[DD-r²SCANH] hexagonal neodymium indium oxide in P63cm, No. 185 (remark: 4f levels left out): minimum direct energy gap less the fundamental gap with the dielectric-dependent hybrid DD-r²SCANH = 0.24 eV
[DD-r²SCANH with spin-orbit coupling] trigonal InZn2AsSe2 in P3m1, No. 156: minimum direct energy gap less the fundamental gap with the dielectric-dependent hybrid DD-r²SCANH = 0.00 eV
[DD-r²SCANH with spin-orbit coupling] ScAsO4 in Cmmm: minimum direct energy gap less the fundamental gap with the dielectric-dependent hybrid DD-r²SCANH = 0.00 eV
[DD-r²SCANH with spin-orbit coupling] rhombohedral lithium niobite in R3m, No. 160: minimum direct energy gap less the fundamental gap with the dielectric-dependent hybrid DD-r²SCANH = 0.00 eV
[DD-r²SCANH with spin-orbit coupling] tetragonal MgB2Se4 in I-4, No. 82: minimum direct energy gap less the fundamental gap with the dielectric-dependent hybrid DD-r²SCANH = 0.00 eV
[DD-r²SCANH with spin-orbit coupling] monoclinic Al2HgTe4 in Pc, No. 7: minimum direct energy gap less the fundamental gap with the dielectric-dependent hybrid DD-r²SCANH = 0.10 eV
[DD-r²SCANH with spin-orbit coupling] orthorhombic TiHf2O6 in Pbcn, No. 60: minimum direct energy gap less the fundamental gap with the dielectric-dependent hybrid DD-r²SCANH = 0.01 eV
[DD-r²SCANH] orthorhombic ReNdCs2N4 in Pmn21, No. 31 (remark: 4f levels left out): minimum direct energy gap less the fundamental gap with the dielectric-dependent hybrid DD-r²SCANH = 0.00 eV
[DD-r²SCANH] orthorhombic AlSiP in Pmn21, No. 31: minimum direct energy gap less the fundamental gap with the dielectric-dependent hybrid DD-r²SCANH = 0.04 eV
[DD-r²SCANH with spin-orbit coupling] monoclinic Bi2Y2O7 in P21, No. 4: minimum direct energy gap less the fundamental gap with the dielectric-dependent hybrid DD-r²SCANH = 0.02 eV
[DD-r²SCANH with spin-orbit coupling] orthorhombic barium disilicate in Pnma, No. 62: minimum direct energy gap less the fundamental gap with the dielectric-dependent hybrid DD-r²SCANH = 0.15 eV
[DD-r²SCANH] LiMg2AlS4 in I-4: minimum direct energy gap less the fundamental gap with the dielectric-dependent hybrid DD-r²SCANH = 0.00 eV
[DD-r²SCANH with spin-orbit coupling] Li2BeNb4O8 in R-3m: minimum direct energy gap less the fundamental gap with the dielectric-dependent hybrid DD-r²SCANH = 0.00 eV
[DD-r²SCANH with spin-orbit coupling] triclinic GaZnF5 in P-1, No. 2: minimum direct energy gap less the fundamental gap with the dielectric-dependent hybrid DD-r²SCANH = 0.09 eV
[DD-r²SCANH with spin-orbit coupling] monoclinic NaRb2SbSeS3 in Cm, No. 8: minimum direct energy gap less the fundamental gap with the dielectric-dependent hybrid DD-r²SCANH = 0.00 eV
[DD-r²SCANH with spin-orbit coupling] TlGaF6 in R-3: minimum direct energy gap less the fundamental gap with the dielectric-dependent hybrid DD-r²SCANH = 0.00 eV